Calculations on a surface Ga atom (bonded to 3 O, and to C of the adsorbate; 2.4 Å below the adsorbate-free surface's top heavy atom) beside reacted GaEt3 (split into C4H10Ga (on O) and C2H5 (on Ga)) on bare non-crystalline InGaZnO₄ (coverage 0.86 per nm²) with r2SCAN ΔSCF on r2SCAN+rVV10 geometries (remark: its lab check passed, but had no case like this; one small patch, and a learned potential made the glass; other products may be lower) yield a Ga 2p3/2 binding energy shift relative to the substrate peak of -0.28 eV, a Ga 2p3/2 core-level shift excluding final-state screening, relative to the same line of the substrate of -0.23 eV and a final-state contribution to the Ga 2p3/2 core-level shift relative to the substrate peak of -0.05 eV.